Calculated properties

orthorhombic Y2ScPtAu2In3 [Amm2, orthorhombic] | r²SCAN | wavelength of the dip in R(λ) 440 nm | reflectance R(λ_dip) 45 %
Sc2PtIn8 [P4/mmm] | r²SCAN | wavelength of the dip in R(λ) 410 nm | reflectance R(λ_dip) 58 %
Ta5NbC6 [C2/m] | r²SCAN | wavelength of the dip in R(λ) 410 nm | reflectance R(λ_dip) 28 %
monoclinic V2W3Al [C2/m, monoclinic] | r²SCAN | wavelength of the dip in R(λ) 480 nm | reflectance R(λ_dip) 52 %
tetragonal Sr2ScZn3Sn4 [P-4m2, tetragonal] | r²SCAN | wavelength of the dip in R(λ) 460 nm | reflectance R(λ_dip) 47 %
rhombohedral ZrTi2C2 [R-3m, rhombohedral] | r²SCAN | wavelength of the dip in R(λ) 440 nm | reflectance R(λ_dip) 41 %
Y2RhAl4Ge2 [I4/mmm] | r²SCAN | wavelength of the dip in R(λ) 600 nm | reflectance R(λ_dip) 42 %
trigonal CsNb6S8 [P-3, trigonal] | r²SCAN | wavelength of the dip in R(λ) 610 nm | reflectance R(λ_dip) 40 %
Sr2Ag3In4Ga [P-4m2] | r²SCAN | wavelength of the dip in R(λ) 440 nm | reflectance R(λ_dip) 51 %
ScPdPtAu [I-4m2] | r²SCAN | wavelength of the dip in R(λ) 460 nm | reflectance R(λ_dip) 46 %
YSc3Zr2N6 [C2/m] | r²SCAN | wavelength of the dip in R(λ) 580 nm | reflectance R(λ_dip) 2 %
B2 TiCu [Pm-3m] | r²SCAN | wavelength of the dip in R(λ) 720 nm | reflectance R(λ_dip) 45 %